Compound	Case	Functional	Remark	Activation energy Ea for diffusion of the defect with charge +2 between 100 and 400 °C [eV]	Base-10 logarithm of the diffusivity prefactor D0 in cm²/s in the +2 charge state, 100–400 °C
V_O defect in amorphous InGaZnO₄ with a low density of 5.24 g/cm³	N = 168 atoms, sample 4	r²SCAN + transition-state theory	a learned potential made the glass; not checked against measurements	1.50	-3.2